Simulation summary

Ag₂Cs₂S₄Ti (space group #132), substitutional Sb on the Ti site, 1 in every 4 substituted | BLYP | net spin magnetization integrated over the cell: 0.993 μB | largest local spin magnetic moment μ_spin: 0.127 μB
YFe2O4 (space group P2/m), Co substituting for Fe, 1 in 8 | HSE | net spin magnetization integrated over the cell: 1 μB